First-principles data

An O atom (bonded to 1 In, 1 Ga and 1 Zn; 3.25 Å from the defect) at interstitial H (charge -1; as a hydroxyl; nearest metals Ga at 2.6 Å, In at 2.7 Å, In at 2.7 Å, In at 2.9 Å and Zn at 3.0 Å) in low-density a-InGaZnO4 (ρ = 5.24 g/cm³) was studied in LAK on r2SCAN geometries (remark: such values missed their lab check; a learned potential made the glass; metals trap two of the electrons, and in HSE06 such forms are almost never as stable as charge +1; includes a lasting rearrangement of the glass), where its ¹⁷O NMR quadrupolar coupling parameter C_Q equals 4.60 MHz.